PBEsol ΔSCF on r2SCAN+rVV10 geometries predicts that a surface Ag atom (bonded to 9 Ag, and to Zn of the adsorbate; level with the adsorbate-free surface's top heavy atom; one of 3 alike) beside the adsorbed product of the step ZnEt2 → ZnEt* + Et* on bare Ag(111) (coverage 0.87 per nm²) (remark: its lab check passed, but had no case like this; the product may have lower forms) has a core-level Ag 3d5/2 binding energy (from the Fermi level, calibrated to one measured line) of 368.30 eV and a core-level Ag 3d5/2 binding-energy shift (relative to the substrate's own line) of -0.01 eV.